Calculated properties

| Compound | Space group | Theory | Result |
|---|---|---|---|
| cubic Ti₉Ru₁₅Ge₈ | F4̄3m, No. 216 | DFT (r2SCAN) | V/N 14 Å3/atom |
| BiIn2S4 | Imma | HSE06 with spin-orbit coupling | spin–orbit lowering of the HSE06 gap Eg 0.00 eV |